Calculated properties

underdense amorphous InGaZnO₄ of density 4.75 g/cm³, O atom (bonded to 2 In, 1 Ga and 1 Zn; 1.93 Å from the defect) at interstitial H (charge -1; as a hydroxyl; nearest metals Zn at 2.3 Å, In at 2.6 Å, In at 2.7 Å, In at 2.8 Å and Ga at 2.9 Å) / HSE06 on r2SCAN geometries (remark: such values missed their lab check; a learned potential made the glass; metals trap two of the electrons, and in HSE06 such forms are almost never as stable as charge +1; includes a lasting rearrangement of the glass) / ¹⁷O QCC (C_Q): 2.83 MHz
densified a-SiO₂, one CH4 molecule, at one cell's bottleneck, in a ring of 8 Si and 8 O atoms, centred 1.65 Å from the nearest atom of the undisturbed glass, closest contact H to O 1.94 Å, at the transition state / r2SCAN+rVV10 (remark: the glass is a bond-switching model) / 13th highest harmonic frequency of the guest (host atoms fixed): 360 cm^-1 / 14th highest harmonic frequency of the guest (host atoms fixed): 260 cm^-1